O vacancy with added NH near the interface of amorphous SiO2 on amorphous InGaZnO4, 1.2 Å into the a-InGaZnO4 from interface 2
functional: TASK
remark: one site in one model; shallow levels aren't counted
stable charge across the gap of amorphous InGaZnO4: 0.00 e

oxygen vacancy near the a-Al2O3/a-InGaZnO4 interface, 4-coordinated site (all Al) in amorphous Al2O3, 4.3 Å away from interface 1
functional: HISS
remark: one site in one model; shallow levels aren't counted; includes a wider rearrangement of the stack; a lower structure may be missing
stable charge across the gap of amorphous InGaZnO4: 2 e